Ga<sub>3</sub>PAs<sub>2</sub> in P3m1, (11-20) surface, 7.9 Å slab / GLLB-SC / theoretical minimum vertical band gap: 2.396 eV